Calculated properties

## single gas-phase pair of neutral I and Hf atoms, lowest-energy state found, zero impact parameter, as a function of c.m. collision energy
scalar-relativistic MP2 results
remark: not checked against measurements; lacks spin-orbit coupling, which matters here; less sure, as one determinant describes the pair poorly
r_min at 1 eV: 2.042 angstrom
r_min at 3 eV: 1.962 angstrom

## single gas-phase pair of neutral K and Au atoms, lowest-energy state found, zero impact parameter, as a function of c.m. collision energy
scalar-relativistic MP2 results
remark: not checked against measurements
r_min at 1 eV: 1.962 angstrom
r_min at 3 eV: 1.845 angstrom
r_min at 10 eV: 1.625 angstrom
r_min at 30 eV: 1.379 angstrom
r_min at 100 eV: 1.099 angstrom
r_min at 300 eV: 0.859 angstrom

## single gas-phase pair of neutral Cr and Nb atoms, lowest-energy state found, zero impact parameter, as a function of c.m. collision energy
scalar-relativistic PBE0 results
remark: not checked against measurements
r_min at 1000 eV: 0.585 angstrom
r_min at 3000 eV: 0.4046 angstrom

## single gas-phase pair of neutral Sn and Os atoms, lowest-energy state found, zero impact parameter, as a function of c.m. collision energy
scalar-relativistic Hartree-Fock results
remark: not checked against measurements; lacks spin-orbit coupling, which matters here
r_min at 1 eV: 2.151 angstrom
r_min at 3 eV: 2.026 angstrom
r_min at 10 eV: 1.813 angstrom
r_min at 30 eV: 1.561 angstrom
r_min at 100 eV: 1.261 angstrom

## single gas-phase pair of neutral Zr and Cs atoms, lowest-energy state found, zero impact parameter, as a function of c.m. collision energy
scalar-relativistic PBE0 results
remark: not checked against measurements
r_min at 1 eV: 2.369 angstrom
r_min at 3 eV: 2.163 angstrom
r_min at 10 eV: 1.886 angstrom
r_min at 30 eV: 1.603 angstrom
r_min at 100 eV: 1.275 angstrom
r_min at 300 eV: 0.979 angstrom

## single gas-phase pair of neutral Hg and Pb atoms, lowest-energy state found, zero impact parameter, as a function of c.m. collision energy
scalar-relativistic ωB97M-V results
remark: not checked against measurements; lacks spin-orbit coupling, which matters here
r_min at 1 eV: 2.311 angstrom
r_min at 3 eV: 2.127 angstrom
r_min at 10 eV: 1.874 angstrom
r_min at 30 eV: 1.621 angstrom
r_min at 100 eV: 1.337 angstrom

## single gas-phase pair of neutral Al and Pt atoms, lowest-energy state found, zero impact parameter, as a function of c.m. collision energy
scalar-relativistic CCSD(T) results
remark: not checked against measurements; lacks spin-orbit coupling, which matters here
r_min at 1 eV: 1.666 angstrom
r_min at 3 eV: 1.606 angstrom
r_min at 10 eV: 1.470 angstrom
r_min at 30 eV: 1.280 angstrom
r_min at 100 eV: 1.035 angstrom

## single gas-phase pair of neutral Ru and Lu atoms, lowest-energy state found, zero impact parameter, as a function of c.m. collision energy
scalar-relativistic Hartree-Fock results
remark: not checked against measurements
r_min at 3 eV: 1.873 angstrom
r_min at 10 eV: 1.616 angstrom
r_min at 30 eV: 1.394 angstrom
r_min at 100 eV: 1.149 angstrom
r_min at 300 eV: 0.931 angstrom
r_min at 1000 eV: 0.706 angstrom

## an isolated pair of neutral F and Sn atoms, lowest electronic state found, head-on collision, by centre-of-mass energy
scalar-relativistic MP2 results
remark: not checked against measurements
r_min at 1 eV: 1.466 angstrom
r_min at 3 eV: 1.421 angstrom
r_min at 10 eV: 1.317 angstrom
r_min at 30 eV: 1.161 angstrom
r_min at 100 eV: 0.935 angstrom
r_min at 300 eV: 0.699 angstrom

## single gas-phase pair of neutral Ge and Tc atoms, lowest-energy state found, zero impact parameter, as a function of c.m. collision energy
scalar-relativistic Hartree-Fock results
remark: not checked against measurements
r_min at 3 eV: 1.867 angstrom
r_min at 10 eV: 1.636 angstrom
r_min at 30 eV: 1.391 angstrom
r_min at 100 eV: 1.105 angstrom
r_min at 300 eV: 0.852 angstrom
r_min at 1000 eV: 0.619 angstrom

## single gas-phase pair of neutral Si and Zn atoms, lowest-energy state found, zero impact parameter, as a function of c.m. collision energy
scalar-relativistic LDA results
remark: not checked against measurements
r_min at 1000 eV: 0.4655 angstrom
r_min at 3000 eV: 0.3111 angstrom

## single gas-phase pair of neutral N and Cu atoms, lowest-energy state found, zero impact parameter, as a function of c.m. collision energy
scalar-relativistic LDA results
remark: not checked against measurements
r_min at 1000 eV: 0.3693 angstrom
r_min at 3000 eV: 0.2287 angstrom

## single gas-phase pair of neutral S and Ag atoms, lowest-energy state found, zero impact parameter, as a function of c.m. collision energy
scalar-relativistic r2SCAN results
remark: not checked against measurements
r_min at 1000 eV: 0.556 angstrom
r_min at 3000 eV: 0.3795 angstrom

## an isolated pair of neutral Tc and Rh atoms, lowest electronic state found, head-on collision, by centre-of-mass energy
scalar-relativistic ωB97M-V results
remark: not checked against measurements
r_min at 1000 eV: 0.687 angstrom
r_min at 3000 eV: 0.4875 angstrom

## single gas-phase pair of neutral N and Se atoms, lowest-energy state found, zero impact parameter, as a function of c.m. collision energy
scalar-relativistic ωB97M-V results
remark: not checked against measurements
r_min at 1000 eV: 0.3935 angstrom
r_min at 3000 eV: 0.2475 angstrom

## single gas-phase pair of neutral Ni and W atoms, lowest-energy state found, zero impact parameter, as a function of c.m. collision energy
scalar-relativistic CCSD(T) results
remark: not checked against measurements; lacks spin-orbit coupling, which matters here; less sure, as one determinant describes the pair poorly
r_min at 1 eV: 1.759 angstrom
r_min at 3 eV: 1.649 angstrom
r_min at 30 eV: 1.283 angstrom
r_min at 100 eV: 1.056 angstrom